NbSe4(100) [P4/mcc], 17.6 Å film
functional: r²SCAN
remark: doubtful: it includes the strain energy of another functional's geometry
surface energy per unit area: 0.10 J/m2

CuGaHfPd(110) [F-43m], 4.4 Å film
functional: HSE06
remark: doubtful: it includes the strain energy of another functional's geometry
surface energy per unit area: 1.57 J/m2